{"compound": "SiOCH model surface of methylated a-SiO₂ (2.8 Si-CH₃/nm², 1.4 OH/nm²)", "system": "reaction O-H* + SiPh(OMe)3 → O-SiPh(OMe)2* + MeOH (SiPh(OMe)3 = trimethoxy(phenyl)silane), 1.45 nm² supercell", "method": "r2SCAN+rVV10", "remark": "this method missed its lab check on barriers; one patch of a glass that a learned potential made; the slab may have a lower form", "activation barrier from the adsorbed state [eV]": 1.29, "saddle-point energy relative to the isolated reactants [eV]": 0.16}
{"compound": "Si(100)-(2×1) slab fully H-capped at the dimers, one H per dimer atom", "system": "etch step (*Ge)2(*GeH)SiF + HF(g) + H2O(g) → (*Ge)2SiF2 + *GeH2 + H2O(g) (HF breaking the Si-Ge dimer bond, with H2O as the proton's relay; Ge in place of three of the site's Si neighbours), 1.18 nm² surface cell", "method": "HSE06-D3(BJ)//r2SCAN+rVV10", "remark": "r2SCAN+rVV10 missed its lab check on barriers; a higher saddle may lie on the way; a lower path may exist; the saddle covers only a later part of the step", "activation energy from the adsorbed state [eV]": 0.94, "ΔETS (relative to the separated reactants) [eV]": 0.22}